Computed values

Q: What does DFT-r2SCAN give for Al-site Rh in alpha-Al2O3 (zero net charge)?
A: The displacement of Rh from the lattice site is 0.07 Å.

Q: What does DFT-r2SCAN give for Rh on C's site in 4H-SiC (P63mc) (4H polytype, quasi-cubic (k) C site, charge +1)?
A: The displacement of Rh from the lattice site is 0.46 Å.